At the DD-PBE0 level, substitutional N at the O site in amorphous InGaZnO4 quenched at 270 K/ps (oxygen position formerly bound to one gallium (1.82 Å) and two indium atoms (2.14, 2.32 Å)) (remark: a learned potential made the glass; not checked against measurements, and a related check on crystals missed; one site in one model) shows a transition level (+1/-1) below E_c of 1.01 eV and a transition level (+1/-1) above E_v of 2.41 eV.